DFT results

1. Zr<sub>3</sub>GeSi (C2/m), Sb<sub>Si</sub> defect, on 1 of 6 sublattice sites: DFT-PBEsol substitutional energy 0.74 eV
2. TaMo<sub>6</sub> (R-3), (11-20) face, 11.8 Å thick: DFT-HSE06 vacuum work function 4.23 eV
3. ZrCuSn (P6<sub>3</sub>mc), (11-20) face, 4.4 Å thick: DFT-PBEsol computed E<sub>g</sub> 0.00 eV
4. RbBeCl<sub>3</sub> (Cmc2<sub>1</sub>), (010) face, 20.6 Å thick: DFT-HSE06 computed E<sub>g</sub> 6.37 eV
5. CaRuPtSi<sub>2</sub> (I-4m2), neutral Ca<sub>Pt</sub> defect, 25-atom cell, μ<sub>i</sub> = μ<sub>i</sub>(pure element): mBEEF (remark: doubtful: it includes the strain energy of another functional's geometry) formation energy 5.28 eV
6. ScNi<sub>4</sub>Cu (F-43m): DFT-r2SCAN length of lattice vector a 6.645 Å
7. Cu<sub>2</sub>O (Pn-3m), (311) face, 6.4 Å thick: vdW-DF2 computed E<sub>g</sub> 0.63 eV [measured: bulk Cu2O (cuprite, Pn-3m): band gap 2.17 eV]
8. BeZn3S4 (I-42m), (100) surface, 7.8 Å film: DFT-r2SCAN surface formation energy 1.48 J/m2